Rh6CuIn5 [Cmmm] was studied in DFT (r2SCAN), where its mean interband ε2 from 800 to 2500 nm equals 25. NbZn5 [Cmmm] was studied in DFT (r2SCAN), where its mean interband ε2 from 800 to 2500 nm equals 19. Ba3CaPt8 [R3m] was studied in DFT (r2SCAN), where its mean interband ε2 from 800 to 2500 nm equals 23. Within DFT (r2SCAN), Tm2AlSi2 [Immm] is found to have a mean interband ε2 from 800 to 2500 nm of 18. Within DFT (r2SCAN), PtCuAgAu [P4mm] is found to have a mean interband ε2 from 800 to 2500 nm of 33. Within DFT (r2SCAN), Cu2Si [Immm] is found to have a mean interband ε2 from 800 to 2500 nm of 48. Y2PtAgAl4 [Amm2] was studied in DFT (r2SCAN), where its mean interband ε2 from 800 to 2500 nm equals 26. Within DFT (r2SCAN), BaCu4Al8 [I4/mmm] is found to have a mean interband ε2 from 800 to 2500 nm of 51. La2ScPt4Si3 [P-4m2] was studied in DFT (r2SCAN), where its mean interband ε2 from 800 to 2500 nm equals 32. Within DFT (r2SCAN), V5Rh4Ir [P4/mmm] is found to have a mean interband ε2 from 800 to 2500 nm of 28. Dy2Pd2Pb [P4/mbm] was studied in DFT (r2SCAN), where its mean interband ε2 from 800 to 2500 nm equals 35. Within DFT (r2SCAN), ScAl3 [I4/mmm] is found to have a mean interband ε2 from 800 to 2500 nm of 33. Ti2Sn [Cmcm] was studied in DFT (r2SCAN), where its mean interband ε2 from 800 to 2500 nm equals 34. Within r2SCAN+rVV10, Y8Sn3Te4S [R-3m] is found to have a mean interband ε2 from 800 to 2500 nm of 7.5. Within r2SCAN+rVV10, BaIrBi2 [Cmcm] is found to have a mean interband ε2 from 800 to 2500 nm of 25. Within DFT (r2SCAN), Ca2Os3B5 [C2] is found to have a mean interband ε2 from 800 to 2500 nm of 15.